Simulation summary

At the B2GP-PLYP-D3(BJ)//ωB97X-D3(BJ) level, the appearance of O⁺ from gaseous WOBr under electron impact (co-products: WBr + 2 e⁻) (remark: not checked against measurements) shows a thermochemical threshold energy at 0 K of 21.40 eV.